4H-SiC (P63mc), Be on Si's site next to Sc on Si's site, 4H polytype, charge 0, spin 1/2, on the quasi-cubic site of Si and the quasi-cubic site of Si, about C1 symmetry, nucleus: C with 1 C at 1.50 Å, 2 Si at 1.90 to 1.91 Å and 1 Be at 1.91 Å, with the most spin by DD-PBE0 on HSE06 geometries → isotropic ¹³C hyperfine coupling a 15.4 MHz, axial ¹³C hyperfine coupling b (A∥ = a + 2b) 23.8 MHz, net spin on the atom (in its Voronoi cell) 0.247 electrons